DFT results

* the gas-phase dissociative ionization e⁻ + Rh(O2CH)3 → Rh(O2CH)2⁺ + O2CH + 2 e⁻: PBE0-D3(BJ)//ωB97X-D3(BJ) (remark: not checked against measurements; a ground state's spin is unsure) thermochemical threshold at 0 K 12.06 eV